DFT results

## Fe$_2$Rh$_5$Cu in No. 139
mBEEF results
remark: doubtful: it includes the strain energy of another functional's geometry
formation energy: -0.06 eV/atom

## BiTiO$_3$ in No. 194
GGA-PBEsol results
formation energy: -2.04 eV/atom